DFT results

At the r2SCAN+U level, rhombohedral NiTi<sub>3</sub>V<sub>2</sub>(PO<sub>4</sub>)<sub>6</sub> (space group R3) shows a distance to the next valence band of its spin of 0.00 eV and a distance to the valence top of the other spin of 1.85 eV.